Calculated properties

crystal & space group & functional & remark & ΔE$_{mix}$ vs. R$\bar{3}$ ZnTiO$_{3}$ and R$\bar{3}$ HgTiO$_{3}$ [meV/atom] \\
\hline
rhombohedral ZnHgTi$_{2}$O$_{6}$ & R3 & GGA-PBEsol & doubtful: the cell and its end members may not have kept one structure & 15.57 \\